Computed values

Crystal; Case; Functional; Remark; Result
surface reaction SiHCl3* → SiHCl2* + Cl* on silicon-terminated CoSi2(111) precovered with 1.3 iPr-amd/nm²; 1.49 nm² cell, iPr-amd: N,N'-diisopropylacetamidinate; rev-vdW-DF2; this method missed its lab check on clean surfaces' barriers; "activation barrier from the adsorbed reactant 0.96 eV; reverse activation barrier from the separately adsorbed products 1.97 eV; energy of the transition state relative to the gas-phase reactant 0.54 eV"
decomposition of surface-bound SiH3 to surface-bound SiH2 and H on Si-terminated IrSi(011) (b < a < c) bearing an Si precoverage of 15.3 per nm²; simulation cell of 1.57 nm² in the surface plane; rev-vdW-DF2; "this method missed its lab check on clean surfaces' barriers; the layer is metastable"; activation barrier from the adsorbed reactant 0.82 eV
formation of cyclo[CH2CHCHCHCHCH]* and H* from 1,3-cyclohexadiene adsorbed on Pt(111); chd: 1,3-cyclohexadiene; optB88-vdW//rev-vdW-DF2; the same calculation in rev-vdW-DF2 missed its lab check; "activation barrier from the adsorbed reactant 0.75 eV; energy of the transition state relative to the gas-phase reactant -1.57 eV"
reaction Me-amd* → CH3CNCH3* + CH3N* on Al/Cu-terminated η2-CuAl(001) (axes b < c < a); Me-amd: N,N'-dimethylacetamidinate; optB88-vdW//rev-vdW-DF2; "the same calculation in rev-vdW-DF2 missed its lab check; a much lower path may exist"; activation barrier from the adsorbed reactant 1.21 eV
reaction CHCC* → CCC* + H* on Al-terminated D023-ZrAl3(110); -; RPBE//rev-vdW-DF2; -; activation barrier from the adsorbed reactant 1.21 eV
reaction Rh(acac)(cod)* → Rh(acac)* + cod* on Rh(111) precovered with 11.4 Al per nm²; 1.57 nm² cell, acac: acetylacetonate, cod: 1,5-cyclooctadiene; r²SCAN+rVV10//rev-vdW-DF2; "the same calculation in rev-vdW-DF2 missed its lab check on clean surfaces' barriers; a bond is so stretched that an adsorbate may be little more than its pieces; the layer has a lower arrangement that the search missed; the barrier may be far too high, as the path may not begin at the reactant's lowest pose; the saddle has no imaginary mode on a rigid slab; the surface itself rearranges; the search may have missed a lower arrangement of the layer; the slab's lower magnetic state isn't used"; activation barrier from the adsorbed reactant 1.29 eV
scission of surface-bound CHCO into surface-bound CH and CO on the Al/Ru termination of RuAl(110); -; RPBE//rev-vdW-DF2; -; activation barrier from the adsorbed reactant 0.19 eV
Ru(acac)2(CO)2* → Ru(CH3C(O)CHC(CH2)O)(acac)(CO)2* + H* step on ruthenium (0001) bearing 12.6 adsorbed Si atoms per nm²; 1.59 nm² cell, acac: acetylacetonate; r²SCAN+rVV10//rev-vdW-DF2; "the same calculation in rev-vdW-DF2 missed its lab check on clean surfaces' barriers; the surface itself rearranges; an adsorbed state may be short-lived; the layer has a lower arrangement that the search missed; the search may have missed a lower arrangement of the layer; DFT didn't follow the whole path"; activation barrier from the adsorbed reactant 0.57 eV